{"formula": "TiVMoSnS8", "sg": "P2/m", "xc": "PBEsol+SOC", "magnetization M [Bohr magnetons per atom]": 0.10}
{"formula": "Hf2ZrTi3Nb3Pd3", "sg": "Cmm2", "xc": "PET-OMat-S (machine-learned potential)", "E_form [eV atom⁻¹]": -0.34}
{"formula": "Cd4SeTe3", "sg": "Pm", "xc": "PET-OMAD-S (machine-learned potential)", "remark": "without LO-TO splitting", "top zone-centre optical mode [cm-1]": 175}
{"formula": "LuGaAl2O6", "sg": "R3m", "xc": "r²SCAN+D3(BJ)", "cell volume per atom [Å3/atom]": 10.4}